Ra2TcF8 [C2/m] by DFT-r2SCAN → formation enthalpy -3.38 eV atom⁻¹
MoFeAs2 [Pmc21] by DFT-r2SCAN → formation enthalpy -0.15 eV atom⁻¹
cesium silver hafnium chloride CsAgHfCl$_{6}$ [P-31c] by r²SCAN+rVV10 → formation enthalpy -1.90 eV atom⁻¹
YIn$_{4}$ intermetallic [Imma] by DFT-r2SCAN → formation enthalpy -0.36 eV atom⁻¹
CeCoGe2 [Cmcm] by DFT-r2SCAN → formation enthalpy -0.63 eV atom⁻¹
Sr6As2PSe [P21/c] by r²SCAN+rVV10 → formation enthalpy -1.39 eV atom⁻¹
tantalum iron arsenide TaFeAs [F-43m] by DFT-r2SCAN → formation enthalpy -0.37 eV atom⁻¹
C$_{11}$H$_{11}$F$_{5}$O$_{3}$S [P-1] by r²SCAN+rVV10 → formation enthalpy -0.53 eV atom⁻¹
PbTa3S6 [P63/mcm] by DFT-r2SCAN → formation enthalpy -1.19 eV atom⁻¹
Rb3LaBi2Te6 [C2/m] by r²SCAN+rVV10 → formation enthalpy -1.06 eV atom⁻¹
barium iridium osmium oxide BaIrOsO$_{6}$ [Imma] by DFT-r2SCAN → formation enthalpy -1.52 eV atom⁻¹
Y$_{3}$Ru$_{3}$Zn$_{8}$ intermetallic [Immm] by DFT-r2SCAN → formation enthalpy -0.33 eV atom⁻¹